Simulation summary

C₃H₇N₃O₄S (P2₁/c) | r2SCAN+rVV10 | 2p orbital population per N atom (occupied states) 3.7 | band center ε_2p − E_VBM of occupied N states -5.56 eV | 3p orbital population per S atom (occupied states) 1.3 | band center ε_3p − E_VBM of occupied S states -6.74 eV
CaAgAl₄ (Cmcm) | r2SCAN | 4d orbital population per Ag atom (occupied states) 9.7 | centre of gravity of the occupied Ag 4d states with respect to the Fermi energy -6.49 eV | 3p orbital population per Al atom (occupied states) 2.4 | centre of gravity of the occupied Al 3p states with respect to the Fermi energy -3.33 eV
Ti4Zn3Al (Pmmm) | r2SCAN | 3d orbital population per Ti atom (occupied states) 3.1 | centre of gravity of the occupied Ti 3d states with respect to the Fermi energy -1.55 eV | 3d orbital population per Zn atom (occupied states) 9.9 | centre of gravity of the occupied Zn 3d states with respect to the Fermi energy -7.27 eV | 3p orbital population per Al atom (occupied states) 2.9 | centre of gravity of the occupied Al 3p states with respect to the Fermi energy -2.88 eV
Pd8Ga2As (C2/m) | r2SCAN | 4d orbital population per Pd atom (occupied states) 9.3 | centre of gravity of the occupied Pd 4d states with respect to the Fermi energy -2.88 eV | 4s orbital population per Ga atom (occupied states) 1.2 | centre of gravity of the occupied Ga 4s states with respect to the Fermi energy -7.13 eV | 4p orbital population per Ga atom (occupied states) 2.0 | centre of gravity of the occupied Ga 4p states with respect to the Fermi energy -3.82 eV
Nb₃Rh₄Cu (Pmma) | r2SCAN | 4d orbital population per Nb atom (occupied states) 4.1 | centre of gravity of the occupied Nb 4d states with respect to the Fermi energy -2.73 eV | 4d orbital population per Rh atom (occupied states) 8.3 | centre of gravity of the occupied Rh 4d states with respect to the Fermi energy -2.97 eV | 3d orbital population per Cu atom (occupied states) 9.7 | centre of gravity of the occupied Cu 3d states with respect to the Fermi energy -3.00 eV
YTaON₂ (P-1) | r2SCAN | 2p orbital population per N atom (occupied states) 4.2 | band center ε_2p − E_VBM of occupied N states -2.34 eV
LiSn₂SeS₃ (R-3m) | r2SCAN | 5s orbital population per Sn atom (occupied states) 1.4 | centre of gravity of the occupied Sn 5s states with respect to the Fermi energy -7.97 eV | 5p orbital population per Sn atom (occupied states) 1.9 | 4p orbital population per Se atom (occupied states) 4.6 | centre of gravity of the occupied Se 4p states with respect to the Fermi energy -3.47 eV | 3p orbital population per S atom (occupied states) 4.7
Sc4IrZn (F-43m) | r2SCAN | 3d orbital population per Sc atom (occupied states) 1.9 | centre of gravity of the occupied Sc 3d states with respect to the Fermi energy -1.53 eV | 5d orbital population per Ir atom (occupied states) 8.2 | centre of gravity of the occupied Ir 5d states with respect to the Fermi energy -3.05 eV | 3d orbital population per Zn atom (occupied states) 9.9 | centre of gravity of the occupied Zn 3d states with respect to the Fermi energy -7.05 eV